Ga2Al2B3As7 in No. 119 was studied in DFT-PBEsol, where its VRH shear modulus G equals 58.39 GPa, its Hill Young's modulus E_H equals 144.4 GPa, its elastic constant C11 equals 176.9 GPa and its elastic constant C12 equals 29.07 GPa.

Within PBEsol+DMFT, a Ni-for-Ti substitution (Ni_{Ti}) in Ba3HfTi2O9 in No. 164 (site fraction 1/4) is found to have a largest long-lived d-shell local moment in the paramagnetic state of 0.026 μB and a maximum equal-time d-shell moment of 1.199 μB.

A (001)-oriented surface of Sc2TiNbGe2 in No. 115 (t_film = 7.3 Å) was studied in DFT (r2SCAN), where its E_vac − E_F equals 2.69 eV.

CaLa2ZrO6 in No. 148 was studied in hybrid DFT (HSE06), where its mean atomic volume equals 14.9 A^3/atom.